Computed values

compound, system, functional, remark, result
isolated neutral Sn–Tl atom pair, "lowest-lying state found, measured from the free-atom dissociation limit", scalar-relativistic r2SCAN, not checked against measurements, interatomic potential at 0.4 Å 8776.3 eV; interatomic potential at 0.45 Å 6144.0 eV; interatomic potential at 0.5 Å 4455.9 eV; interatomic potential at 0.6 Å 2510.6 eV; interatomic potential at 0.7 Å 1457.1 eV; interatomic potential at 0.8 Å 872.6 eV
an isolated pair of neutral O and Tl atoms, "lowest electronic state found, relative to the separate atoms", scalar-relativistic r2SCAN, not checked against measurements, interatomic potential at 0.2 Å 10153.9 eV; interatomic potential at 0.25 Å 6306.9 eV; interatomic potential at 0.3 Å 4079.2 eV; interatomic potential at 0.35 Å 2746.0 eV; interatomic potential at 0.4 Å 1922.4 eV; interatomic potential at 0.45 Å 1384.8 eV
isolated neutral Ne–Tl atom pair, "lowest-lying state found, measured from the free-atom dissociation limit", scalar-relativistic LDA, not checked against measurements, interatomic potential at 0.25 Å 7781.6 eV; interatomic potential at 0.3 Å 5000.5 eV; interatomic potential at 0.35 Å 3373.4 eV; interatomic potential at 0.4 Å 2365.9 eV; interatomic potential at 0.45 Å 1701.9 eV; interatomic potential at 0.5 Å 1244.1 eV
an isolated pair of neutral Pt and Pb atoms, "lowest electronic state found, relative to the separate atoms", scalar-relativistic LDA, "not checked against measurements; lacks spin-orbit coupling, which matters here", interatomic potential at 2 Å -2.339 eV; interatomic potential at 2.2 Å -4.976 eV
isolated neutral He–Nb atom pair, "lowest-lying state found, measured from the free-atom dissociation limit", scalar-relativistic PBE0, not checked against measurements, interatomic potential at 0.07 Å 9746.3 eV; interatomic potential at 0.1 Å 5695.5 eV; interatomic potential at 0.125 Å 3945.8 eV; interatomic potential at 0.15 Å 2859.1 eV; interatomic potential at 0.2 Å 1661.6 eV; interatomic potential at 0.25 Å 1073.9 eV
isolated neutral Rb–Os atom pair, "lowest-lying state found, measured from the free-atom dissociation limit", scalar-relativistic LDA, "not checked against measurements; lacks spin-orbit coupling, which matters here", interatomic potential at 1.8 Å 3.779 eV; interatomic potential at 2 Å 0.557 eV; interatomic potential at 2.2 Å -0.878 eV; interatomic potential at 2.4 Å -1.551 eV; interatomic potential at 2.6 Å -1.881 eV
isolated neutral Mo–Xe atom pair, "lowest-lying state found, measured from the free-atom dissociation limit", scalar-relativistic r2SCAN, not checked against measurements, interatomic potential at 2.4 Å 1.673 eV; interatomic potential at 2.6 Å 0.804 eV; interatomic potential at 2.8 Å 0.382 eV; interatomic potential at 3 Å 0.173 eV; interatomic potential at 3.25 Å 0.053 eV; interatomic potential at 3.5 Å 0.003 eV
isolated neutral Li–Os atom pair, "lowest-lying state found, measured from the free-atom dissociation limit", scalar-relativistic MP2, "not checked against measurements; lacks spin-orbit coupling, which matters here", interatomic potential at 1.3 Å 7.015 eV; interatomic potential at 1.4 Å 4.366 eV; interatomic potential at 1.5 Å 2.580 eV; interatomic potential at 1.6 Å 1.311 eV; interatomic potential at 1.8 Å -0.283 eV; interatomic potential at 2 Å -1.062 eV
isolated neutral Sb–Hg atom pair, "lowest-lying state found, measured from the free-atom dissociation limit", scalar-relativistic ωB97M-V, not checked against measurements, interatomic potential at 0.4 Å 8793.7 eV; interatomic potential at 0.45 Å 6149.7 eV; interatomic potential at 0.5 Å 4456.7 eV; interatomic potential at 0.6 Å 2508.2 eV; interatomic potential at 0.7 Å 1455.4 eV; interatomic potential at 0.8 Å 871.8 eV
isolated neutral Sc–Pb atom pair, "lowest-lying state found, measured from the free-atom dissociation limit", scalar-relativistic r2SCAN, "not checked against measurements; lacks spin-orbit coupling, which matters here", interatomic potential at 1 Å 191.5 eV; interatomic potential at 1.1 Å 128.5 eV; interatomic potential at 1.2 Å 87.42 eV; interatomic potential at 1.3 Å 59.56 eV; interatomic potential at 1.4 Å 40.59 eV; interatomic potential at 1.5 Å 27.45 eV
isolated neutral Co–Y atom pair, "lowest-lying state found, measured from the free-atom dissociation limit", scalar-relativistic PBE0, not checked against measurements, interatomic potential at 0.25 Å 10697.7 eV; interatomic potential at 0.3 Å 7010.9 eV; interatomic potential at 0.35 Å 4653.3 eV; interatomic potential at 0.4 Å 3234.0 eV; interatomic potential at 0.45 Å 2320.3 eV; interatomic potential at 0.5 Å 1690.4 eV
an isolated pair of neutral Rb and Tc atoms, "lowest electronic state found, relative to the separate atoms", scalar-relativistic ωB97M-V, not checked against measurements, interatomic potential at 1.4 Å 35.13 eV; interatomic potential at 1.5 Å 23.05 eV; interatomic potential at 1.6 Å 14.84 eV; interatomic potential at 1.8 Å 5.970 eV; interatomic potential at 2 Å 2.423 eV; interatomic potential at 2.2 Å 1.178 eV
isolated neutral F–As atom pair, "lowest-lying state found, measured from the free-atom dissociation limit", scalar-relativistic Hartree-Fock, not checked against measurements, interatomic potential at 0.45 Å 820.3 eV; interatomic potential at 0.5 Å 602.3 eV; interatomic potential at 0.6 Å 346.3 eV; interatomic potential at 0.7 Å 211.2 eV; interatomic potential at 0.8 Å 125.3 eV; interatomic potential at 0.9 Å 71.64 eV
isolated neutral Zr–Pt atom pair, "lowest-lying state found, measured from the free-atom dissociation limit", scalar-relativistic Hartree-Fock, not checked against measurements, interatomic potential at 0.8 Å 664.8 eV; interatomic potential at 0.9 Å 398.1 eV; interatomic potential at 1 Å 241.3 eV
isolated neutral Nb–Ru atom pair, "lowest-lying state found, measured from the free-atom dissociation limit", scalar-relativistic MP2, not checked against measurements, interatomic potential at 1 Å 175.6 eV; interatomic potential at 1.1 Å 101.6 eV; interatomic potential at 1.2 Å 57.31 eV; interatomic potential at 1.3 Å 30.01 eV
an isolated pair of neutral Na and Os atoms, "lowest electronic state found, relative to the separate atoms", scalar-relativistic r2SCAN, "not checked against measurements; lacks spin-orbit coupling, which matters here", interatomic potential at 1.5 Å 11.00 eV; interatomic potential at 1.6 Å 7.516 eV; interatomic potential at 1.8 Å 2.836 eV; interatomic potential at 2 Å 0.501 eV; interatomic potential at 2.2 Å -0.678 eV; interatomic potential at 2.4 Å -1.227 eV
isolated neutral He–Na atom pair, "lowest-lying state found, measured from the free-atom dissociation limit", scalar-relativistic ωB97M-V, not checked against measurements, interatomic potential at 0.25 Å 360.1 eV; interatomic potential at 0.3 Å 243.2 eV; interatomic potential at 0.35 Å 173.4 eV; interatomic potential at 0.4 Å 129.8 eV; interatomic potential at 0.45 Å 101.6 eV; interatomic potential at 0.5 Å 82.13 eV
isolated neutral Sn–Te atom pair, "lowest-lying state found, measured from the free-atom dissociation limit", scalar-relativistic LDA, not checked against measurements, interatomic potential at 0.8 Å 735.2 eV; interatomic potential at 0.9 Å 467.8 eV; interatomic potential at 1 Å 295.4 eV; interatomic potential at 1.1 Å 187.4 eV; interatomic potential at 1.2 Å 120.3 eV; interatomic potential at 1.3 Å 77.97 eV
isolated neutral Ni–Au atom pair, "lowest-lying state found, measured from the free-atom dissociation limit", scalar-relativistic MP2, not checked against measurements, interatomic potential at 0.9 Å 268.0 eV; interatomic potential at 1 Å 165.0 eV; interatomic potential at 1.1 Å 103.6 eV; interatomic potential at 1.2 Å 64.79 eV; interatomic potential at 1.3 Å 40.69 eV; interatomic potential at 1.4 Å 24.83 eV
an isolated pair of neutral Cr and Cu atoms, "lowest electronic state found, relative to the separate atoms", scalar-relativistic ωB97M-V, not checked against measurements, interatomic potential at 2 Å -0.715 eV; interatomic potential at 2.2 Å -1.356 eV
isolated neutral Zn–I atom pair, "lowest-lying state found, measured from the free-atom dissociation limit", scalar-relativistic PBE0, not checked against measurements, interatomic potential at 2.2 Å -0.964 eV; interatomic potential at 2.4 Å -1.422 eV
isolated neutral Zn–Br atom pair, "lowest-lying state found, measured from the free-atom dissociation limit", scalar-relativistic MP2, not checked against measurements, interatomic potential at 1.4 Å 16.78 eV; interatomic potential at 1.5 Å 9.868 eV; interatomic potential at 1.6 Å 5.332 eV; interatomic potential at 1.8 Å 0.506 eV; interatomic potential at 2 Å -1.334 eV; interatomic potential at 2.2 Å -1.831 eV
isolated neutral Zr–Cs atom pair, "lowest-lying state found, measured from the free-atom dissociation limit", scalar-relativistic PBE0, not checked against measurements, interatomic potential at 0.8 Å 638.9 eV; interatomic potential at 0.9 Å 412.6 eV; interatomic potential at 1 Å 276.9 eV; interatomic potential at 1.1 Å 189.5 eV; interatomic potential at 1.2 Å 131.0 eV; interatomic potential at 1.3 Å 91.30 eV
isolated neutral Ca–Mn atom pair, "lowest-lying state found, measured from the free-atom dissociation limit", scalar-relativistic ωB97M-V, not checked against measurements, interatomic potential at 1.8 Å 3.628 eV; interatomic potential at 2 Å 2.691 eV; interatomic potential at 2.2 Å 2.099 eV; interatomic potential at 2.4 Å 1.455 eV; interatomic potential at 2.6 Å 1.117 eV; interatomic potential at 2.8 Å 0.707 eV
isolated neutral Mn–Ta atom pair, "lowest-lying state found, measured from the free-atom dissociation limit", scalar-relativistic r2SCAN, not checked against measurements, interatomic potential at 0.7 Å 661.1 eV; interatomic potential at 0.8 Å 365.1 eV; interatomic potential at 0.9 Å 206.1 eV
an isolated pair of neutral Sn and I atoms, "lowest electronic state found, relative to the separate atoms", scalar-relativistic LDA, not checked against measurements, interatomic potential at 0.35 Å 9599.5 eV; interatomic potential at 0.4 Å 6716.9 eV; interatomic potential at 0.45 Å 4864.9 eV; interatomic potential at 0.5 Å 3599.8 eV; interatomic potential at 0.6 Å 2029.7 eV; interatomic potential at 0.7 Å 1192.2 eV
an isolated pair of neutral Na and Mo atoms, "lowest electronic state found, relative to the separate atoms", scalar-relativistic MP2, not checked against measurements, interatomic potential at 0.25 Å 5389.5 eV; interatomic potential at 0.3 Å 3508.3 eV; interatomic potential at 0.35 Å 2400.8 eV; interatomic potential at 0.4 Å 1716.1 eV; interatomic potential at 0.45 Å 1263.1 eV; interatomic potential at 0.5 Å 935.3 eV
an isolated pair of neutral Se and Xe atoms, "lowest electronic state found, relative to the separate atoms", scalar-relativistic LDA, not checked against measurements, interatomic potential at 0.3 Å 10710.5 eV; interatomic potential at 0.35 Å 7291.1 eV; interatomic potential at 0.4 Å 5071.9 eV; interatomic potential at 0.45 Å 3576.0 eV; interatomic potential at 0.5 Å 2610.0 eV; interatomic potential at 0.6 Å 1495.9 eV
isolated neutral La–Au atom pair, "lowest-lying state found, measured from the free-atom dissociation limit", scalar-relativistic r2SCAN, not checked against measurements; r2SCAN's free La atom has a configuration that isn't the lowest in CCSD(T), interatomic potential at 1.2 Å 133.6 eV; interatomic potential at 1.3 Å 84.46 eV; interatomic potential at 1.4 Å 53.45 eV; interatomic potential at 1.5 Å 33.57 eV; interatomic potential at 1.6 Å 20.69 eV; interatomic potential at 1.8 Å 6.879 eV
isolated neutral Sr–Ba atom pair, "lowest-lying state found, measured from the free-atom dissociation limit", scalar-relativistic Hartree-Fock, not checked against measurements, interatomic potential at 0.8 Å 637.3 eV; interatomic potential at 0.9 Å 416.6 eV; interatomic potential at 1 Å 285.4 eV; interatomic potential at 1.1 Å 200.8 eV; interatomic potential at 1.2 Å 143.2 eV; interatomic potential at 1.3 Å 102.8 eV
isolated neutral Ni–Se atom pair, "lowest-lying state found, measured from the free-atom dissociation limit", scalar-relativistic r2SCAN, not checked against measurements, interatomic potential at 1.2 Å 34.22 eV; interatomic potential at 1.3 Å 19.65 eV; interatomic potential at 1.4 Å 10.48 eV; interatomic potential at 1.5 Å 4.673 eV; interatomic potential at 1.6 Å 1.022 eV; interatomic potential at 1.8 Å -2.517 eV
isolated neutral Cr–I atom pair, "lowest-lying state found, measured from the free-atom dissociation limit", scalar-relativistic MP2, not checked against measurements, interatomic potential at 0.45 Å 2784.1 eV; interatomic potential at 0.5 Å 2032.2 eV; interatomic potential at 0.6 Å 1101.5 eV; interatomic potential at 0.7 Å 645.2 eV; interatomic potential at 0.8 Å 405.1 eV; interatomic potential at 0.9 Å 264.2 eV